Simulation summary

When orthorhombic Al8Ir4CuFe [Pmmm] is calculated with PET-OMat-S (machine-learned potential), the mean atomic volume is 14.9 Å³ per atom.
We ran PBEsol on the (001) surface of tetragonal SnCd4Se5 [I4/mmm] (14.2 Å thin film) and found that its work function φ is 4.43 eV.
When a neutral Cu vacancy (site 3 of 3) in RuCu3Al6 [P3m1] (40-atom cell) is calculated with r2SCAN, the mean radial displacement of the defect's first coordination shell (positive outward) is -0.026 Å and the maximum change in position of a host atom is 0.158 Å.
We ran LDA on a neutral S-site vacancy (next to 1 Ni and 2 Ta) in a sheet of Ta2NiS6 (27-atom host supercell) and found that its work function φ is 5.78 eV.